Computed values

Tl4PbTe3 in I4/mcm / r²SCANh / lattice constant a 8.946 Å / lattice constant c 13.348 Å; vs expt.: a = 8.84, c = 13.06 Å (tetragonal)